Formula  Space group  Case  Theory  avg. surface energy γs [J m-2]  Average of the principal surface stresses (mean of both faces, tension positive) [N/m]
Ba4SrAu3  Cc, monoclinic  (132) surface plane, Ba4SrAu3 termination above Ba4SrAu3  DFT (r2SCAN)  0.48  0.2
Sr2As  I4/mmm  (101) surface, ending in Sr over Sr and As and, on the other side, ending in Sr over As  r2SCAN+rVV10  0.51  1.0